Simulation summary

With r²SCAN, we obtain for ZrMo2O8 in C2/c an E_f of -2.54 eV/atom.
With r²SCANh, we obtain for NbSc7Au8S16 in No. 12 an E_f of -1.34 eV/atom.